Crystal & Case & Theory & Remark & (+1/0) charge transition level above the VBM of amorphous InGaZnO$_4$ [eV] \\
\hline
Zn on Si's site near the interface of amorphous SiO$_2$ on amorphous InGaZnO$_4$ (model 2) & 1.6 Å into the amorphous SiO2 from interface 2, at a site bonded to 4 O & HISS & one site in one model; a metastable level in HSE06; includes a wider rearrangement of the stack; involves a charge at which the stack's own anions bond to each other; not converged with the cell's size; the same calculation in HSE06 missed its lab check & 1.90 \\